First-principles data

Formula; Symmetry; Case; Functional; Near-Fermi-level density of states (DOS, window half-width ≈ 0.4 eV) [states/eV per atom]
Ga2Sn2Bi; I4/mmm; neutral Ga interstitial, 25-atom cell; r²SCAN; 0.442